First-principles data

| compound | case | method | result |
|---|---|---|---|
| gaseous VOCl2⁺ | singlet, cation of: dichlorooxovanadium | ωB97X-D3(BJ) | vanadium–oxygen distance 1.513 Å; centre-to-ligand V–Cl distance 2.063 Å; chlorine–vanadium–chlorine angle 113 deg; bond angle ∠(Cl–V–O) 109 deg |
| the reaction Al(acac)(CH3)* → Al(CH3)* + acac* on Mo(321) | acac: acetylacetonate | rev-vdW-DF2 | TS Al···O distance (bond cleavage) 2.44 Å; magnitude of the imaginary vibrational wavenumber at the saddle point, slab kept rigid 101 1/cm; net Bader charge of the adsorbate at the transition state -1.41 e; zero-point energy correction to the forward activation energy -0.10 eV |